Crystal; Space group; System; Method; Remark; Specific surface energy [J m⁻²]
Ba3Sr; Fm-3m; (110) surface plane, t_film = 3.4 Å; DFT (PBE); doubtful: it includes the strain energy of another functional's geometry; 0.4
InAlAs2; P3m1; (11-20) surface plane, t_film = 8.3 Å; MS2; doubtful: it includes the strain energy of another functional's geometry; 0.6